SnGeSiN₄ (space group #11), neutral germanium-on-tin antisite defect, 28-atom cell, from the pure elements
functional: DFT-PBE
defect formation energy: -0.85 eV